Computed values

With DFT-PBEsol, we obtain for AgCuPd (space group P3m1) a lowest q = 0 optical phonon frequency ν$_{opt}$ (minus sign if imaginary) of 78.73 cm^-1, a phonon-induced electrical resistivity parallel to the basal plane at 300 K of 3.180 μΩ-cm, a c-axis ρ$_e$-ph at 300 K of 3.203 μΩ-cm, a total EPC strength λ of 0.131 and an electron mean free path (EMFP) at 300 K of 30.98 nm.
With DFT-PBEsol, we obtain for Li$_2$PRbSe$_4$ (space group I$\bar{4}$2m) a theoretical band gap of 1.37 eV.
Calculations on CdMgSe$_2$ (space group Pmc2$_1$) with DFT-r2SCAN yield a lowest q = 0 optical phonon frequency ν$_{opt}$ (minus sign if imaginary) of 36.25 cm^-1, a mean phonon thermal conductivity κ$_{ph}$ at a temperature of 300 K of 6.284 W/(m·K) and an orientation-averaged phonon thermal conductivity at 300 K for isotopically pure material of 6.498 W/(m·K).
Calculations on As$_2$Ca$_3$P (space group P$\bar{6}$2m) (uniaxial [0001] strain of +1.5%, laterally clamped) with DFT-r2SCAN (remark: without LO-TO splitting) yield a maximum zone-center phonon frequency (no LO-TO splitting) of 403 cm^-1.
Calculations on PtTe (space group R3m) with DFT-r2SCAN yield a lattice constant a of 11.08 Å, a lattice parameter c of 3.825 Å, a mass density of 11.86 g/cc and a mean NN distance of 2.629 Å.
With PET-OMAD-S (machine-learned potential), we obtain for BaO$_6$SbV (space group P312) a V/N of 14.8 Å³ per atom.
With r2SCAN+D3(BJ), we obtain for Mg2TiSe4 (space group Fd-3m) (at 1.5 GPa) a V/N of 22.6 Å³ per atom.
Calculations on InN$_4$PZn$_2$ (space group I$\bar{4}$) with AM05 yield an effective mass of electrons of 0.24 m₀.
Calculations on AuPt$_2$Zn (space group P4/mmm) with DFT (LDA) (remark: doubtful: it includes the strain energy of another functional's geometry) yield a formation energy of -0.23 eV per atom.
Calculations on B$_8$CaNb$_2$Zr (space group Immm) with DFT (LDA) (remark: doubtful: it includes the strain energy of another functional's geometry) yield a formation energy of -0.77 eV per atom.
With HISS, we obtain for D019 InNi$_3$ (+4.5% isotropic strain within the (11$\bar{2}$0) plane) (remark: doubtful: the cell isn't fully relaxed) a magnetic moment of 0.46 μB per atom.
With DFT-PBEsol, we obtain for AlC$_2$W$_2$ (space group Immm) an elastic Debye temperature θ$_D$ of 477.3 K.